Formula	Space group	System	Method	Surface energy [J/m²]
Sc8C3N	R-3m	(10-17) surface	r2SCAN	1.70